{"formula": "MnGeO3", "sg": "Pbca", "xc": "optB86b-vdW", "computed electronic band gap [eV]": 0.32}
{"formula": "SeO2", "sg": "P4_2/mbc", "xc": "DFT (PBEsol)", "computed electronic band gap [eV]": 3.46}
{"formula": "Cd4P2I3", "sg": "Pbca", "xc": "HSE06+D3", "computed electronic band gap [eV]": 2.48}
{"formula": "BiCu3O2(SeO3)2Cl francisite", "xc": "PBE+D3", "computed electronic band gap [eV]": 0.64}